Formula; Symmetry; Case; Functional; Remark; Result
InNi₅; P6̄2m; cell parameters taken from Cu₅In; SevenNet-0 (machine-learned potential); -; lowest optical phonon at the zone centre (negative if imaginary) 81.45 cm⁻¹
Sc3S4; C2/m; -; r²SCAN+SOC; doubtful: it includes the strain energy of another functional's geometry; energy of formation -2.26 eV per atom
C₂InSc₄Si; P6̄m2; -; r²SCAN-L; -; density of states within about 0.2 eV of the Fermi level 0.394 states/eV per atom
Ag₂BGaSeTe₃; P1; -; HSE06; -; calculated band gap 1.64 eV
As₂O₇Zn₂; C2/m; at 15 GPa; PET-OMat-S (machine-learned potential); -; lowest optical phonon at the zone centre (negative if imaginary) -142.8 cm⁻¹
Mo₃N; P6₃22; -; HSE06; -; lowest optical phonon at the zone centre (negative if imaginary) 118.9 cm⁻¹
Al₃Co₄Mo; P4/mmm; -; r2SCAN; -; energy of formation -0.39 eV per atom
AsGaNa; C2/m; shear strain of +2.25% between the [001] and [010] directions; PBEsol; -; "energy relative to the unstrained cell 0.410 meV/atom; shear stress 0.258 GPa"